r2SCAN+rVV10 run on polar orthorhombic (Pca21) ZrO2 with Y on 12.5% of the cation sites, Ti on 6.25% of the cation sites and compensating vacancies on 3.12% of the O sites, stress-free, one quasi-random Zr26Y4Ti2O62 cell (remark: the polar phase is strongly distorted) finished: average Bader charge per Y atom = 2.26 e, average Bader charge per Zr atom = 2.68 e, average Bader charge per Ti atom = 2.33 e, average Bader charge per O atom = -1.35 e
r2SCAN+rVV10 run on Y,F-codoped polar orthorhombic ZrO2 (Pca2₁) with Y on 6.25% of cation sites and F on 3.12% of anion sites, unstressed, disorder represented by a single Zr30Y2O62F2 quasirandom cell finished: average Bader charge per Y atom = 2.26 e, average Bader charge per Zr atom = 2.69 e, average Bader charge per O atom = -1.35 e, average Bader charge per F atom = -0.82 e
r2SCAN+rVV10 run on yttrium- and fluorine-doped Hf0.5Zr0.5O2 in the nonpolar Pbcn o-phase (6.25% of cation sites and 3.12% of anion sites, respectively), unstressed, disorder represented by a single Hf15Zr15Y2O62F2 quasirandom cell finished: average Bader charge per Y atom = 2.28 e, average Bader charge per Hf atom = 2.73 e, average Bader charge per Zr atom = 2.70 e, average Bader charge per O atom = -1.36 e, average Bader charge per F atom = -0.82 e
r2SCAN+rVV10 run on Y,Ta-codoped polar orthorhombic Hf0.5Zr0.5O2 (Pca2₁) with 6.25% Y and 6.25% Ta on the cation sites, (001) film, -2% epitaxial strain, one Hf14Zr14Y2Ta2O64 SQS supercell finished: average Bader charge per Y atom = 2.24 e, average Bader charge per Hf atom = 2.72 e, average Bader charge per Zr atom = 2.69 e, average Bader charge per Ta atom = 3.04 e, average Bader charge per O atom = -1.35 e
r2SCAN+rVV10 run on antipolar orthorhombic (Pbca) Hf0.5Zr0.5O2 with Y on 6.25% of the cation sites, Ge on 3.12% of the cation sites and compensating vacancies on 1.56% of the O sites, stress-free, one quasi-random Zr15Hf14Y2GeO63 cell finished: average Bader charge per Y atom = 2.25 e, average Bader charge per Hf atom = 2.72 e, average Bader charge per Zr atom = 2.69 e, average Bader charge per Ge atom = 2.53 e, average Bader charge per O atom = -1.36 e
r2SCAN+rVV10 run on Y,Ta-codoped polar orthorhombic ZrO2 (Pca2₁) with 6.25% Y and 6.25% Ta on the cation sites, epitaxially strained to the (001) plane of the polar phase at +2% biaxial strain, in its own lowest-energy orientation, single Zr28Y2Ta2O64 SQS finished: average Bader charge per Y atom = 2.26 e, average Bader charge per Zr atom = 2.69 e, average Bader charge per Ta atom = 3.03 e, average Bader charge per O atom = -1.34 e
r2SCAN+rVV10 run on Y,Nb-codoped polar orthorhombic ZrO2 (Pca2₁) with 12.5% Y and 12.5% Nb on the cation sites, unstressed, disorder represented by a single Zr24Y4Nb4O64 quasirandom cell finished: average Bader charge per Y atom = 2.25 e, average Bader charge per Zr atom = 2.69 e, average Bader charge per Nb atom = 2.87 e, average Bader charge per O atom = -1.33 e
r2SCAN+rVV10 run on P21/c-phase Hf0.5Zr0.5O2 with 3.12% of cation sites Y, 3.12% of cation sites Sc and 1.56% of O sites vacant to compensate charge, unstressed, disorder represented by a single Hf15Zr15YScO63 quasirandom cell finished: average Bader charge per Y atom = 2.24 e, average Bader charge per Hf atom = 2.72 e, average Bader charge per Zr atom = 2.68 e, average Bader charge per Sc atom = 2.09 e, average Bader charge per O atom = -1.35 e
r2SCAN+rVV10 run on Pca2₁ HfO2 with 6.25% Y on cation sites, compensated by vacancies on 1.56% of O sites, (001) film, +1% epitaxial strain, one Hf30Y2O63 SQS supercell finished: average Bader charge per Y atom = 2.24 e, average Bader charge per Hf atom = 2.73 e, average Bader charge per O atom = -1.37 e
r2SCAN+rVV10 run on tetragonal (P42/nmc) ZrO2 with Y on 12.5% of the cation sites and compensating vacancies on 3.12% of the O sites, with the dopants filling adjacent cation planes in turn, normal to the polar phase's a axis, stress-free, Zr28Y4O62 cell finished: average Bader charge per Y atom = 2.26 e, average Bader charge per Zr atom = 2.69 e, average Bader charge per O atom = -1.36 e
r2SCAN+rVV10 run on antipolar orthorhombic (Pbca) Hf0.5Zr0.5O2 doped with 6.25 cat.% Y, charge-compensated by oxygen vacancies on 1.56% of the O sites, unstressed, disorder represented by a single Hf15Zr15Y2O63 quasirandom cell finished: average Bader charge per Y atom = 2.23 e, average Bader charge per Hf atom = 2.73 e, average Bader charge per Zr atom = 2.69 e, average Bader charge per O atom = -1.36 e
r2SCAN+rVV10 run on Y-doped tetragonal (P42/nmc) Hf0.5Zr0.5O2 with Y on 6.25% of cation sites and compensating vacancies on 1.56% of O sites, epitaxially strained to the (001) plane of the polar phase at -3% biaxial strain, in its own lowest-energy orientation, single Hf15Zr15Y2O63 SQS finished: average Bader charge per Y atom = 2.25 e, average Bader charge per Hf atom = 2.73 e, average Bader charge per Zr atom = 2.69 e, average Bader charge per O atom = -1.36 e
r2SCAN+rVV10 run on Y,Ta-codoped polar orthorhombic Hf0.5Zr0.5O2 (Pca2₁) with 12.5% Y and 12.5% Ta on the cation sites, unstressed, disorder represented by a single Hf12Zr12Y4Ta4O64 quasirandom cell finished: average Bader charge per Y atom = 2.25 e, average Bader charge per Hf atom = 2.73 e, average Bader charge per Zr atom = 2.69 e, average Bader charge per Ta atom = 3.03 e, average Bader charge per O atom = -1.35 e
r2SCAN+rVV10 run on Pca2₁ ZrO2 with 6.25% Y on cation sites, compensated by vacancies on 1.56% of O sites, (001) film, +2% epitaxial strain, one Zr30Y2O63 SQS supercell finished: average Bader charge per Y atom = 2.25 e, average Bader charge per Zr atom = 2.69 e, average Bader charge per O atom = -1.35 e
r2SCAN+rVV10 run on P42/nmc tetragonal Hf0.5Zr0.5O2 containing 12.5% yttrium and 6.25% tungsten on the metal sites, unstressed, disorder represented by a single Hf13Zr13Y4W2O64 quasirandom cell (remark: the tetragonal cell is distorted, and is tetragonal only on average) finished: average Bader charge per Y atom = 2.26 e, average Bader charge per Hf atom = 2.73 e, average Bader charge per Zr atom = 2.70 e, average Bader charge per W atom = 3.15 e, average Bader charge per O atom = -1.34 e
r2SCAN+rVV10 run on HfO2 in the polar orthorhombic Pca2_1 structure with Y replacing 6.25% of the cations and O vacancies on 1.56% (compensating) and 3.12% (uncompensated) of the O sites, unstressed, disorder represented by a single Hf30Y2O61 quasirandom cell (remark: an electronic state is unsure) finished: average Bader charge per Y atom = 2.23 e, average Bader charge per Hf atom = 2.64 e, average Bader charge per O atom = -1.37 e
r2SCAN+rVV10 run on Y-Nb co-doped m-Hf0.5Zr0.5O2 (P21/c), 12.5 cat% Y and 12.5 cat% Nb, unstressed, disorder represented by a single Hf12Zr12Y4Nb4O64 quasirandom cell finished: average Bader charge per Y atom = 2.23 e, average Bader charge per Hf atom = 2.72 e, average Bader charge per Zr atom = 2.68 e, average Bader charge per Nb atom = 2.88 e, average Bader charge per O atom = -1.33 e